DFT results

α-Al2O3 [R-3c], interstitial W, net spin 1 μB at charge +5 and 0 μB at charge +4; hybrid DFT (HSE06) (remark: one charge is never the lowest (negative U); the same atoms are lower as another defect; it has rearranged away from the named sites; a lower electronic state was found; an unsure charge correction; one vibration describes it poorly; such values missed their lab check); S<sub>HR</sub> in charge state +5, from the geometry of charge state +4 41; effective phonon energy at charge +5, +5/+4 configuration coordinate 41 meV; S<sub>HR</sub> in charge state +4, from the geometry of charge state +5 32; effective phonon energy at charge +4, +5/+4 configuration coordinate 47 meV; PL FWHM (0 K, electron capture, initial charge +5) 0.53 eV; full width at half maximum of the emission band at 0 K for hole capture at charge +4 0.60 eV
Sn_1 on Rh(111); transition-state theory on r2SCAN+rVV10 with PBEsol's prefactor (remark: this method missed its lab check on barriers; the slab's magnetism may be an artefact; only a scale, as the barrier is under 3 kT); Γ<sub>hop</sub> per path in the easiest direction at 250 °C 7.6e+10 s⁻¹; Γ<sub>hop</sub> per path in the easiest direction at 400 °C 1.5e+11 s⁻¹
zircon-type hafnium silicate, defect pair of a P-for-Si substitution and a missing O atom, charge 0, spin 1/2, about Cs symmetry, nucleus: Si with 4 O at 1.63 Å, 7.21 Å from the atom with the most spin; hybrid DFT (HSE06) (remark: this charge is never the stable one; the isotropic part lacks core polarization); ²⁹Si a<sub>iso</sub> -10.6 MHz; ²⁹Si dipolar hyperfine coupling T (A∥ = a<sub>iso</sub> + 2T) -0.61 MHz
bare (110) surface of In<sub>0.5</sub>Ga<sub>0.5</sub>As, etch step *AsH + HF(g) → F (on 1 Ga) + *AsH-H (HF splitting its H-F bond; once the site has reacted with 1 HF), in-plane cell area of 1.46 nm²; r2SCAN+rVV10 (remark: not checked against measurements; a lower path may exist; the alloy is an ordered stand-in); E<sub>act</sub> (adsorbed reactants → TS) 1.46 eV; relative TS energy (separated reactants = 0) 0.35 eV; reverse barrier 0.41 eV
amorphous Ga-Zn oxide (Ga:Zn = 1:2), O atom (bonded to 4 Zn; 2.67 Å from the defect) at an O vacancy (charge +2; the missing O was bonded to 1 Ga and 3 Zn; nearest metals Zn at 2.1 Å, Zn at 2.3 Å, Zn at 2.5 Å, Ga at 3.1 Å and Zn at 3.3 Å); DFT (r2SCAN) (remark: not checked against measurements; a learned potential made the glass; includes a lasting rearrangement of the glass; without the cell's charged background, about 0.2 eV higher per unit of positive charge; with the core hole its sign may differ); O 1s BE shift (initial state only) vs. mean O BE of the defect-free film -0.01 eV; O 1s binding energy shift in the initial-state approximation, relative to the same atom without the defect 0.33 eV
gas-phase protolysis Pt(CH3)CpI2 + HI → PtCpI3 + CH4; ωB97X-D3(BJ); length of the newly formed Pt–I bond in the first product 2.58 Å; Mayer bond index for the Pt-I bond formed in the first product 0.84; Hirshfeld atomic charge of platinum in product 1 0.37 e; length of the newly formed H–C bond in the second product 1.10 Å; second-product Mayer bond order for the newly created H–C bond 1.00
C substituting for O, with H added, near the a-SiO<sub>2</sub>/a-InGaZnO<sub>4</sub> interface, a-InGaZnO<sub>4</sub> side of interface 2, d = 2.2 Å; HISS (remark: one site in one model; one charge is only metastable; the passivant doesn't stay bonded at the defect; includes a wider rearrangement of the stack; an unsure charge correction; the same calculation in HSE06 missed its lab check); ε(+5/+4) − E<sub>VBM</sub>, a-InGaZnO<sub>4</sub> 4.94 eV
uncovered W(100) substrate, one impact of a neutral 25 eV He atom, 0 K slab, normal-incidence trajectory whose line lies 1.45 Å and 1.70 Å from two W atoms at the top, taken at the projectile's force maximum; PBEsol on r2SCAN geometries (remark: not checked against measurements; one trajectory, not a mean); potential energy relative to the slab at rest and the projectile at infinity 18.71 eV
bare WC(0001), ending in W, ordered monolayer of the thiol C18H38S (R-SH → RS* + ½ H2, R = octadecyl), 3.9 molecules per square nanometre, with 2 in the computational cell; rev-vdW-DF2 (remark: this kind of calculation missed its lab check; such tilts were far too large); mean tilt angle θ of the tails relative to the surface normal 48 deg
Si(OH)<sub>3</sub>-CH<sub>2</sub>F(aq), before reaction begins at the bond denoted by the dash; B3LYP-D4/C-PCM; internuclear distance of the scissile Si–C bond to the leaving group 1.875 Å
bare m-ZrO<sub>2</sub>(001) in a rearranged geometry after 1:2 exchange of oxygen for chlorine at 0.9 O sites/nm², cell area 1.07 nm²; RPBE//r2SCAN+rVV10; vacuum potential energy step change from the unmodified surface, relative to the deep-slab potential 0.32 eV
disilicon dinitride oxide, primary N recoil, sinoite structure, c < b < a, PKA bonded to 3 Si, 200-atom supercell, 0 K, recoil along [-0.82 0.89 1], 38° from the direction to a bonded neighbor, impact parameter 1.0 Å with the O atom 2.5 Å ahead, single trajectory, PKA energy 20.6 eV; r2SCAN molecular dynamics; time of maximum potential energy 48.0 fs; PKA displacement magnitude Δr at maximum E<sub>pot</sub> 3.08 Å; shortest N-N interatomic distance in the supercell during the trajectory 1.42 Å; minimum N–O distance reached in the cell 1.91 Å; minimum N–Si distance reached in the cell 1.32 Å; shortest O-O interatomic distance in the supercell during the trajectory 2.79 Å